Simulation summary

r²SCAN+rVV10 predicts that CaF2 on Si(111) (remark: an idealized interface; not checked against measurements) has an inverse interface capacitance with relaxed ions of 9.0 m²/F and an added equivalent oxide thickness with relaxed ions of 3.1 Å.
r²SCAN+rVV10 predicts that the t-HfO₂(001) (distorted by relaxation)/α-Ta(100) interface (remark: an idealized interface; this method failed its lab check) has an inverse interface capacitance with relaxed ions of 0.0 m²/F and an added equivalent oxide thickness with relaxed ions of 0.0 Å.
r²SCAN+rVV10 predicts that the cubic C(111)/cubic CoSi₂(111) interface (remark: an idealized interface; this method failed its lab check) has an inverse interface capacitance with relaxed ions of -3.6 m²/F and an added equivalent oxide thickness with relaxed ions of -1.2 Å.
r²SCAN+rVV10 gives the zircon-type HfSiO₄(110)/cubic RuAl(100) interface (remark: an idealized interface; this method failed its lab check) an inverse interface capacitance with relaxed ions of 0.4 m²/F and an added equivalent oxide thickness with relaxed ions of 0.2 Å.